DFT results

compound; method; result
metathesis reaction IrF6 + Ga(CH3)3 → Ir(CH3)F5 + Ga(CH3)2F in the gas phase; ωB97X-D3(BJ); "transition-state entropy at 298 K and 1 bar (relative to the separated reactants, quartet path, step 2 of 2) -142.7 J/(mol K); zero-point contribution to the transition-state enthalpy (relative to the separated reactants, quartet path, step 2 of 2) -0.3 kJ/mol"
the gas-phase protolysis MoO(NH2)2Cl2 + NH3 → MoO(NH2)3Cl + HCl; ωB97X-D3(BJ); "TS entropy at 298 K and 1 bar relative to separated reactants (singlet pathway, step 1 of 2) -155.1 J/(mol K); ZPE correction to the TS enthalpy relative to the isolated reactants (singlet surface, step 1 of 2) 7.3 kJ mol⁻¹"
gas-phase protolysis WH2Cp2 + PH3 → WH2(PH2)Cp + CpH; ωB97X-D3(BJ); "TS entropy at 298 K and 1 bar relative to separated reactants (singlet pathway, step 2 of 2) -149.7 J/(mol K); ZPE correction to the TS enthalpy relative to the isolated reactants (singlet surface, step 2 of 2) 2.3 kJ mol⁻¹"
gas-phase ligand exchange TaH3Cp2 + Zn(C2H5)2 → TaH2(C2H5)Cp2 + ZnH(C2H5); ωB97X-D3(BJ); "S(TS) − S(reactants) at 298 K and 1 bar, singlet path, reactants at infinite separation -199.6 J/(mol K); ZPVE correction to ΔH‡ (singlet path, separated-reactant reference) 8.8 kJ mol⁻¹"